DFT results

Within a fit to the RPA's screening (on r2SCAN's bands), Sr6HfO8 [Fm-3m] is found to have a range-separation parameter of 1.36 Å⁻¹.
Within a fit to the RPA's screening (on r2SCAN's bands), orthorhombic CdAlSbTe [Pmn2_1, #31] is found to have a range-separation parameter of 1.12 Å⁻¹.